DFT-HSE06 run on LiZn2GaS4 (space group I-42m) finished: C13 = 50.62 GPa, C33 = 86.82 GPa, C44 = 42.40 GPa, ν_VRH = 0.291, polycrystalline longitudinal elastic wave velocity vl = 5.370 km s⁻¹, transverse wave speed cT in a polycrystalline solid = 2.915 km s⁻¹
DFT-r2SCAN run on PdAu2Zn2 (space group R-3m), -1% biaxial strain in the (0001) plane (remark: without LO-TO splitting) finished: ω_max(Γ) = 189 cm⁻¹